Simulation summary

Task: estimate the r²SCAN+U shifted to the HSE06 gap result for CoP4O11 in #14.
Answer: onset of direct absorption at 1 per μm 6.66 eV, calculated onset above band gap 1.71 eV, onset of direct absorption at 10 per μm 8.16 eV, direct absorption at 589 nm 0.00 per μm and efficiency of an ideal solar cell 0.5 μm thick by direct absorption 0.0 %

Q: What does r²SCAN+rVV10 shifted to the HSE06 gap give for ZnBeTe2 in Cm?
A: The onset of direct absorption at 1 per μm is 3.31 eV, the calculated onset above band gap is 0.57 eV, the onset of direct absorption at 10 per μm is 3.73 eV, the direct absorption at 589 nm is 0.00 per μm and the efficiency of an ideal solar cell 0.5 μm thick by direct absorption is 2.2 %.

Q: What does r²SCAN shifted to the HSE06 gap give for ReLi5O6 in #12?
A: The onset of direct absorption at 1 per μm is 3.82 eV, the calculated onset above band gap is 0.21 eV, the onset of direct absorption at 10 per μm is 3.97 eV, the direct absorption at 589 nm is 0.00 per μm and the efficiency of an ideal solar cell 0.5 μm thick by direct absorption is 0.3 %.

Q: What does r²SCAN+rVV10 shifted to the HSE06 gap give for C5H4N2O7U in #14?
A: The onset of direct absorption at 1 per μm is 4.27 eV, the calculated onset above band gap is 0.05 eV, the onset of direct absorption at 10 per μm is 4.32 eV, the direct absorption at 589 nm is 0.00 per μm and the efficiency of an ideal solar cell 0.5 μm thick by direct absorption is 0.0 %.

Q: What does r²SCAN shifted to the HSE06 gap give for KTa3O12Te2 in #57?
A: The onset of direct absorption at 1 per μm is 4.87 eV, the calculated onset above band gap is 0.47 eV, the onset of direct absorption at 10 per μm is 5.25 eV, the direct absorption at 589 nm is 0.00 per μm and the efficiency of an ideal solar cell 0.5 μm thick by direct absorption is 0.0 %.

Q: What does r²SCAN+rVV10 shifted to the HSE06 gap give for BaSr(CN2)I2 in Cm?
A: The onset of direct absorption at 1 per μm is 5.01 eV, the calculated onset above band gap is 0.30 eV, the onset of direct absorption at 10 per μm is 5.30 eV, the direct absorption at 589 nm is 0.00 per μm and the efficiency of an ideal solar cell 0.5 μm thick by direct absorption is 0.0 %.

Task: estimate the r²SCAN+U shifted to the HSE06 gap result for UCaLi2F8 in #82.
Answer: onset of direct absorption at 1 per μm 4.83 eV, calculated onset above band gap 1.39 eV, onset of direct absorption at 10 per μm 7.06 eV, direct absorption at 589 nm 0.00 per μm and efficiency of an ideal solar cell 0.5 μm thick by direct absorption 0.1 %

Task: estimate the r²SCAN shifted to the HSE06 gap result for AlLaO3 in #2.
Answer: onset of direct absorption at 1 per μm 6.18 eV, calculated onset above band gap 0.16 eV, onset of direct absorption at 10 per μm 6.50 eV, direct absorption at 589 nm 0.00 per μm and efficiency of an ideal solar cell 0.5 μm thick by direct absorption 0.0 %

Q: What does r²SCAN shifted to the HSE06 gap give for RbKHF in R3m?
A: The onset of direct absorption at 1 per μm is 5.31 eV, the calculated onset above band gap is 0.79 eV, the onset of direct absorption at 10 per μm is 5.50 eV, the direct absorption at 589 nm is 0.00 per μm and the efficiency of an ideal solar cell 0.5 μm thick by direct absorption is 0.0 %.

Task: estimate the r²SCAN+rVV10 shifted to the HSE06 gap result for (C4H4N2)(C4H4O4) in P-1.
Answer: onset of direct absorption at 1 per μm 4.47 eV, calculated onset above band gap 0.08 eV, onset of direct absorption at 10 per μm 4.97 eV, direct absorption at 589 nm 0.00 per μm and efficiency of an ideal solar cell 0.5 μm thick by direct absorption 0.0 %

Task: estimate the r²SCAN+rVV10 shifted to the HSE06 gap result for Au(H5O2)(NO3)4·H2O in C2/c.
Answer: onset of direct absorption at 1 per μm 3.93 eV, calculated onset above band gap 0.04 eV, onset of direct absorption at 10 per μm 4.14 eV, direct absorption at 589 nm 0.00 per μm and efficiency of an ideal solar cell 0.5 μm thick by direct absorption 0.0 %

Task: estimate the r²SCAN shifted to the HSE06 gap result for K3TeF7 in #8.
Answer: onset of direct absorption at 1 per μm 5.90 eV, calculated onset above band gap 0.14 eV, onset of direct absorption at 10 per μm 5.93 eV, direct absorption at 589 nm 0.00 per μm and efficiency of an ideal solar cell 0.5 μm thick by direct absorption 0.0 %

Task: estimate the r²SCAN shifted to the HSE06 gap result for AlBa2TeO6 in #166.
Answer: onset of direct absorption at 1 per μm 4.06 eV, calculated onset above band gap 0.48 eV, onset of direct absorption at 10 per μm 4.79 eV, direct absorption at 589 nm 0.00 per μm and efficiency of an ideal solar cell 0.5 μm thick by direct absorption 0.0 %

Q: What does r²SCAN+rVV10 shifted to the HSE06 gap give for C12H14Cl2N2O8 in #2?
A: The onset of direct absorption at 1 per μm is 4.75 eV, the calculated onset above band gap is 0.01 eV, the onset of direct absorption at 10 per μm is 5.47 eV, the direct absorption at 589 nm is 0.00 per μm and the efficiency of an ideal solar cell 0.5 μm thick by direct absorption is 0.0 %.

Task: estimate the r²SCAN shifted to the HSE06 gap with spin–orbit coupling result for ThBa2PoO6 in #148.
Answer: onset of direct absorption at 1 per μm 2.99 eV, calculated onset above band gap 0.00 eV, onset of direct absorption at 10 per μm 3.32 eV, direct absorption at 589 nm 0.00 per μm and efficiency of an ideal solar cell 0.5 μm thick by direct absorption 4.6 %

Q: What does r²SCAN shifted to the HSE06 gap give for Sn3AsO4F3 in #146?
A: The onset of direct absorption at 1 per μm is 4.69 eV, the calculated onset above band gap is 0.04 eV, the onset of direct absorption at 10 per μm is 4.92 eV, the direct absorption at 589 nm is 0.00 per μm and the efficiency of an ideal solar cell 0.5 μm thick by direct absorption is 0.0 %.